DFT results

Compound, Method, Remark, W_sep [J/m²]
tetragonal WSi2 (001) grown on orthorhombic Ca2Si (001), r2SCAN+rVV10, this method failed a lab check: work of separation, 1.98